Simulation summary

Task: estimate the r²SCAN molecular dynamics result for the recoil ejection of HfBr2 from the surface of reconstructed clean monoclinic HfO2(001) after O → 2 Br replacement at a density of 2.8 per nm² (kick along the outward normal to the entire HfBr2 group with the ligands it shares with neighbours, 3 Hf–O and 2 Br–Hf surface bonds, Hf 2.47 Å beneath the top atom, cell area 1.06 nm², 0 K) (remark: not checked against measurements; may be off, as the trajectory didn't conserve energy well; the threshold for a recoil of one of its atoms alone could be quite different).
Answer: Eth (Hf ejected as HfBr2O) 11.5 eV

Q: What does r²SCAN molecular dynamics give for the recoil ejection of O from the surface of initially bare cubic TaN(100), then modified (added O: 2.6 per nm²) (O recoil perpendicular to and away from the surface, outermost site, 1 O–Ta surface bond, cell area 0.77 nm², 0 K) (remark: not checked against measurements; r2SCAN probably overstates the slab's magnetism)?
A: The recoil energy at the ejection threshold is 8.97 eV and the ratio of the recoil energy threshold to the removal energy with atoms held fixed is 1.04.